DFT results

We ran PBEsol on Al3PAs2 (space group P3m1, no. 156) and found that its CBM effective mass is 0.32 mₑ.

We ran vdW-DF-cx on AlIn3Cu4O8 (space group C2/m, no. 12) (+1.5% (001) biaxial strain, out-of-plane dimension fixed) and found that its CBM effective mass is 0.45 mₑ.

When ZnCd2S2Se (space group P3m1, no. 156) (biaxial ε_∥ = +2.25%, (0001) plane) is calculated with PBEsol, the CBM effective mass is 0.10 mₑ.

We ran rev-vdW-DF2 on AlBN2 (space group Pmm2) (at 1 GPa) and found that its CBM effective mass is 0.46 mₑ.